Simulation summary

Formula; Symmetry; System; Theory; Calculated band gap [eV]
K3RbBeAs2; R3m; -; hybrid DFT (HSE06); 1.53
aluminum monoxycarbide (Al2CO); I-42d; +2% uniaxial strain parallel to [100]; DFT (r2SCAN); 2.28
Li3UO4; I4/mmm; +1% uniaxial strain along [100]; hybrid DFT (HSE06); 3.45
BaLa2Zn2; Cmmm; fixed BaCa2Zn2 cell; DFT-PBEsol; 0.00
RaS2; C2/c; (001) plane strained biaxially by -1.6%; hybrid DFT (HSE06); 2.78
cesium niobate (CsNbO3); R3m; -; r2SCANh; 4.18
In2Al2SSe3; Cm; -; HSE06+D3; 2.16
Na3LiZr2Se6; C2/m; -; evGW0@r2SCAN; 2.48